Compound  Symmetry  Method  Wave-like tunneling fraction of the lattice thermal conductivity at 300 K from the Boltzmann transport equation with r2SCAN [%]  Lattice thermal conductivity anisotropy ratio κ<sub>max</sub>/κ<sub>min</sub> at 300 K (BTE, r2SCAN)  Lattice contribution to the thermal conductivity along the least conducting axis at 300 K, calculated by solving the BTE with the r²SCAN functional [W/m-K]  Average relative linewidth ⟨Γ/ω⟩ at 300 K from the r2SCAN phonon Boltzmann equation [%]  Mean phonon thermal conductivity at 300 K calculated with the r2SCAN functional [W/m-K]
Si<sub>2</sub>BP  I-42d, tetragonal  Boltzmann equation in r²SCAN  0.00  1.02  161.65  0.20  162.63